Computed values

Ru(0001), with a quarter layer of O in hcp hollows (2×2), C atom (bonded to 4 C) of intact adsorbed tBuCOOH, coverage 0.99 per nm² / RPBE ΔSCF on r2SCAN+rVV10 geometries (remark: not checked against measurements; the hole is probably overscreened in this small cell) / core-level C 1s binding-energy shift (relative to C bonded to 4 C in gaseous tBuCOOH, after adding the adsorbate-free surface's work function) -0.54 eV
clean α-Al$_2$O$_3$(0001), C atom (in C5HF6O2; bonded to 3 F and C; one of 2 alike) of reacted hexafluoroacetylacetone (enol) (split into C5HF6O2 (on Al) and H (on O)), coverage 0.73 × 10¹⁴ cm⁻² / HSE06 ΔSCF on r2SCAN+rVV10 geometries (remark: not checked against measurements; other products may be lower; less sure, as electrons probably drifted into a level that the hole pulls down) / ΔE$_B$(C 1s) relative to the free Hhfac molecule's C bonded to 3 F and C (non-H neighbours at 1.32, 1.34, 1.35 and 1.54 Å) -0.73 eV